First-principles data

MnBr2 [P-3m1]
functional: r2SCAN+U+rVV10, at 300 K with vibrations
mean atomic volume at T = 300 K including lattice vibrations from r2SCAN with a Hubbard U correction: 27.45 A^3/atom

Rh<sub>2</sub>UO<sub>6</sub> [P4<sub>2</sub>/mnm], (210)-oriented surface
functional: DFT (r2SCAN)
remark: may be polar
surface energy per unit area: 1.57 J/m2

V<sub>3</sub>Te<sub>4</sub> [C2/m]
functional: r2SCAN+rVV10
E<sub>form</sub>: -0.60 eV per atom

Y3WO7 [Cmcm]
functional: r2SCAN+U
E<sub>form</sub>: -3.46 eV per atom